DFT results

Bi4GaIn3 (P-43m, #215), Zn-on-Ga substitution, 1/4 substitution / r2SCAN meta-GGA / lattice constant a: 6.447 Å / mean distance from the doped site to its 10 nearest neighbours: 3.180 Å / change in volume per atom: -0.516 %